Simulation summary

We ran r²SCAN+U+rVV10 on C6H12N2NiO6 [P2_1, #4] and found that its mean Bader basin volume (N) is 12.9 Å³, its mean Bader basin volume (H) is 4.4 Å³, its mean Bader basin volume (Ni) is 11.2 Å³, its mean Bader basin volume (C) is 6.2 Å³ and its mean Bader basin volume (O) is 15.9 Å³.
We ran r²SCAN on CsRbZnSn [P2_1/m, #11] and found that its field gradient Vzz (Sn) is -1.90 ×10²¹ V/m² and its field gradient's asymmetry (Sn) is 0.88.
We ran r²SCAN on Ir2PdAl3 [P4/mmm, #123] and found that its width of hyperbolic range is 0.00 eV and its mean interband ε2 from 800 to 2500 nm is 26.
When CsAuTe [Pmma, #51] is calculated with r²SCAN+rVV10, the bulk over shear modulus is 2.30, the longitudinal sound speed is 2.02 km/s, the transverse sound speed is 1.06 km/s, the mean sound speed is 1.19 km/s, the Debye temperature is 104 K and the minimum lattice thermal conductivity is 0.20 W/(m K).
We ran r²SCAN on Sc2V4Ga3N3 [C2/c, #15] and found that its mean Bader charge (Sc) is 1.62 e, its mean Bader charge (V) is 1.19 e, its mean Bader charge (Ga) is -0.87 e and its mean Bader charge (N) is -1.79 e.
When CaZrIr2Al [I-4m2, #119] is calculated with r²SCAN, the mean Bader charge (Ca) is 1.42 e, the mean Bader charge (Zr) is 1.55 e, the mean Bader charge (Ir) is -2.35 e and the mean Bader charge (Al) is 1.73 e.
When AcCoOsO6 [P312] is calculated with HSE06, the calculated band gap is 1.1 eV.
When GeSi2As3 [C2/m, #12] is calculated with r²SCAN+rVV10, the hole density of states mass is 2.0 m_e, the effective density of valence states at 300 K is 7.3e+19 per cm³ and the distance to the next valence band is 0.37 eV.